r2SCAN run on HfZr2C2N in P3m1 finished: unit-cell parameter a = 3.288 Å, lattice constant c = 8.064 Å
r2SCAN run on rock salt NbC in Fm-3m, Br_C, 1 in every 16 substituted finished: unit-cell parameter a = 4.550 Å, average nearest-neighbor distance at the 6-coordinate dopant site = 2.568 Å, relative change in mean atomic volume = 4.688 %
r2SCAN run on TiNbWCo9 in Amm2 finished: unit-cell parameter a = 3.568 Å, b = 5.041 Å, lattice constant c = 15.13 Å
r2SCAN run on CrFe2AlC in P4/mmm, Co_Fe, 1 in every 12 substituted finished: unit-cell parameter a = 3.782 Å, lattice constant c = 3.877 Å, average nearest-neighbor distance at the 2-coordinate dopant site = 1.884 Å, relative change in mean atomic volume = -0.833 %
r2SCAN run on zinc blende CdTe, Sn_Te, 1 in every 16 substituted finished: unit-cell parameter a = 6.562 Å, average nearest-neighbor distance at the 4-coordinate dopant site = 2.824 Å, relative change in mean atomic volume = 0.225 %
r2SCAN run on TiNbWO8 in Amm2, Zr substituting for Nb, 1 in 4 finished: unit-cell parameter a = 3.824 Å, b = 6.616 Å, lattice constant c = 10.30 Å, average nearest-neighbor distance at the 7-coordinate dopant site = 2.131 Å, relative change in mean atomic volume = 1.298 %
HSE06 run on BaGe7P12 in R-3, Pb_Ge (6-fold site), x_Pb = 7.14% finished: unit-cell parameter a = 12.80 Å, lattice constant c = 9.342 Å, average nearest-neighbor distance at the 6-coordinate dopant site = 2.763 Å, relative change in mean atomic volume = 1.754 %
HSE06 run on Ga2Al3As4Sb in Imm2 finished: unit-cell parameter a = 4.090 Å, b = 4.090 Å, lattice constant c = 28.83 Å, mass density = 4.420 g/cm3, average nearest-neighbor distance ⟨d_NN⟩ = 2.488 Å, shortest interatomic distance d_min = 2.473 Å
r2SCAN run on cubic spinel ZnGa2O4, Re_Ga, x_Re = 25% finished: unit-cell parameter a = 8.451 Å, average nearest-neighbor distance at the 6-coordinate dopant site = 2.076 Å, relative change in mean atomic volume = 4.421 %
r2SCAN run on MgScZnIn in F-43m finished: unit-cell parameter a = 6.829 Å, mass density = 5.203 g/cm3, average nearest-neighbor distance ⟨d_NN⟩ = 2.957 Å, shortest interatomic distance d_min = 2.957 Å
r2SCAN run on Y3Ni6Al2 in Im-3m, Hf_Y, 1 in every 12 substituted finished: unit-cell parameter a = 8.849 Å, average nearest-neighbor distance at the 12-coordinate dopant site = 2.887 Å, relative change in mean atomic volume = -1.095 %
r2SCAN run on Pd7CuP2 in Fmmm, Au substituting for Pd (12-fold site), 1 in 21 finished: unit-cell parameter a = 5.547 Å, b = 5.551 Å, lattice constant c = 19.31 Å, average nearest-neighbor distance at the 12-coordinate dopant site = 2.791 Å, relative change in mean atomic volume = 0.620 %
r2SCAN run on Pd3AuBi6Sb2 in R-3, Zn_Au, 1 in every 4 substituted finished: unit-cell parameter a = 9.434 Å, lattice constant c = 12.03 Å, average nearest-neighbor distance at the 6-coordinate dopant site = 2.841 Å, relative change in mean atomic volume = -0.139 %
HSE06 run on Zr2TiGeO8 in Cmmm, S substituting for O (next to 1 Ge and 2 Zr), 1 in 32 finished: unit-cell parameter a = 6.649 Å, b = 6.667 Å, lattice constant c = 6.237 Å, average nearest-neighbor distance at the 3-coordinate dopant site = 2.319 Å, relative change in mean atomic volume = 2.242 %
r2SCAN+D3(BJ) run on ScTe3 in P21/m finished: unit-cell parameter a = 4.208 Å, b = 4.255 Å, lattice constant c = 12.63 Å, mass density = 6.371 g/cm3, average nearest-neighbor distance ⟨d_NN⟩ = 2.995 Å, mean separation ⟨d⟩ between tellurium and its 5 closest neighbors = 3.056 Å
r2SCAN run on BeZn3Te4 in P3m1, Al_Be, 1 in every 4 substituted finished: unit-cell parameter a = 4.287 Å, lattice constant c = 13.93 Å, average nearest-neighbor distance at the 4-coordinate dopant site = 2.726 Å, relative change in mean atomic volume = 2.079 %
r2SCAN run on In2Ga6Se7S, Br_Se (site 1 of 7) in a sheet, 1 in every 14 substituted finished: unit-cell parameter a = 3.851 Å, b = 13.29 Å, vertical distance between the top and bottom atoms = 5.307 Å, average nearest-neighbor distance at the 3-coordinate dopant site = 2.685 Å, areal strain based on area per atom = 1.394 %
r2SCAN run on Ca2HfTaN4 in P2/m, O_N (next to 3 Ca, 2 Hf and 1 Ta), 1 in every 16 substituted finished: unit-cell parameter a = 5.587 Å, b = 3.213 Å, lattice constant c = 5.852 Å, average nearest-neighbor distance at the 6-coordinate dopant site = 2.369 Å, relative change in mean atomic volume = -0.067 %
r2SCAN run on Sr2Pt4Ga3Sn in P-4m2, Pb_Sn, 1 in every 4 substituted finished: unit-cell parameter a = 4.483 Å, lattice constant c = 10.30 Å, average nearest-neighbor distance at the 4-coordinate dopant site = 2.720 Å, relative change in mean atomic volume = 0.544 %
r2SCAN run on Cd5ZnS6 in P31m finished: unit-cell parameter a = 7.112 Å, lattice constant c = 6.688 Å
r2SCAN run on InGaAlSb3 in Amm2 finished: unit-cell parameter a = 16.92 Å, b = 5.854 Å, lattice constant c = 6.102 Å
r2SCAN run on Ta2Ru3Pd3 in Pmmm, Ag_Pd (next to 2 Pd, 6 Ru and 4 Ta), 1 in every 12 substituted finished: unit-cell parameter a = 3.910 Å, b = 4.014 Å, lattice constant c = 7.559 Å, average nearest-neighbor distance at the 12-coordinate dopant site = 2.780 Å, relative change in mean atomic volume = 0.411 %
PBEsol run on YMn6Ga2Sn4 in P6/mmm, Pb_Sn (8-fold site), 1 in every 12 substituted finished: unit-cell parameter a = 5.284 Å, lattice constant c = 8.665 Å, average nearest-neighbor distance at the 8-coordinate dopant site = 2.832 Å, relative change in mean atomic volume = 0.530 %
r2SCAN run on HfZrN2 in P-6m2, Ta_Hf, x_Ta = 8.33% finished: unit-cell parameter a = 3.156 Å, lattice constant c = 5.463 Å, average nearest-neighbor distance at the 6-coordinate dopant site = 2.233 Å, relative change in mean atomic volume = -0.444 %
PBEsol run on Mn2Fe3Pd3Ni2 in P4mm (remark: not the ground state) finished: unit-cell parameter a = 2.683 Å, lattice constant c = 17.61 Å, mass density = 9.356 g/cm3, average nearest-neighbor distance ⟨d_NN⟩ = 2.569 Å, shortest interatomic distance d_min = 2.471 Å
r2SCAN run on Sr3ZnPtO6 in R-3c, Mg substituting for Zn, 1 in 4 finished: unit-cell parameter a = 9.611 Å, lattice constant c = 11.21 Å, average nearest-neighbor distance at the 6-coordinate dopant site = 2.167 Å, relative change in mean atomic volume = -0.096 %
r2SCAN run on Be12Au in I4/mmm, Cd_Au, 1 in every 4 substituted finished: unit-cell parameter a = 7.354 Å, lattice constant c = 4.272 Å, average nearest-neighbor distance at the 20-coordinate dopant site = 2.746 Å, relative change in mean atomic volume = 1.106 %
PBEsol run on IrCo in P-3m1 finished: unit-cell parameter a = 2.644 Å, lattice constant c = 8.256 Å, mass density = 16.69 g/cm3, average nearest-neighbor distance ⟨d_NN⟩ = 2.492 Å, shortest interatomic distance d_min = 2.418 Å
HSE06 run on GaAl3As3Sb in P3m1 finished: unit-cell parameter a = 4.092 Å, lattice constant c = 13.50 Å, mass density = 4.217 g/cm3, average nearest-neighbor distance ⟨d_NN⟩ = 2.488 Å, shortest interatomic distance d_min = 2.467 Å
r2SCAN run on Cd4SSeTe2 in I-42m, Po substituting for S, 1 in 4 finished: unit-cell parameter a = 6.355 Å, lattice constant c = 12.59 Å, average nearest-neighbor distance at the 4-coordinate dopant site = 2.880 Å, relative change in mean atomic volume = 2.518 %
r2SCAN run on Zr5ZnSn3 in P63/mcm finished: unit-cell parameter a = 8.670 Å, lattice constant c = 5.896 Å
HSE06 run on SrZnC2O6 in R-3, S substituting for O, 16.7% S finished: unit-cell parameter a = 5.078 Å, lattice constant c = 17.70 Å, mean dopant–nearest-neighbour distance = 1.757 Å, relative change in mean atomic volume = 12.10 %